1. GeBi₂Te₄ (R3m, rhombohedral), 2D sheet, layer count 2: LDA cleavage energy 0.4 J/m^2
2. Sb2Te3 (R-3m), sheet, 2 layers: MACE-MPA-0+D3(BJ) (machine-learned potential) cleavage energy 0.5 J/m^2
3. BiSbTe3 (P21/m), sheet, 2 layers: PBE+D3(BJ) cleavage energy 0.4 J/m^2
4. 1T-SnSSe, 2D sheet, layer count 2: LDA cleavage energy 0.2 J/m^2
5. WMoSe4 (C2/m), sheet, 2 layers: MACE-MPA-0+D3(BJ) (machine-learned potential) cleavage energy 0.5 J/m^2
6. Bi2Te3 (R-3m), sheet, 3 layers: PET-OMAD-S+D3(BJ) (machine-learned potential) cleavage energy 0.7 J/m^2
7. MoSTe (P3̄m1, trigonal), 2D sheet, layer count 3: PET-OMat-S+D3(BJ) (machine-learned potential) cleavage energy 0.6 J/m^2
8. MoSeTe (P6₃mc, hexagonal), 2D sheet, number of layers: 1: PBE+D3(BJ) cleavage energy 0.6 J/m^2
9. Ga2SeS (P63mc), sheet, 1 layer: PBE+D3(BJ) cleavage energy 0.3 J/m^2
10. BiSb₃SeTe₅ (Cm, monoclinic), 2D sheet, number of layers: 1: PET-OMat-S+D3(BJ) (machine-learned potential) cleavage energy 0.4 J/m^2
11. 2H-cadmium iodide, 2D sheet, number of layers: 1: PET-OMAD-S+D3(BJ) (machine-learned potential) cleavage energy 0.4 J/m^2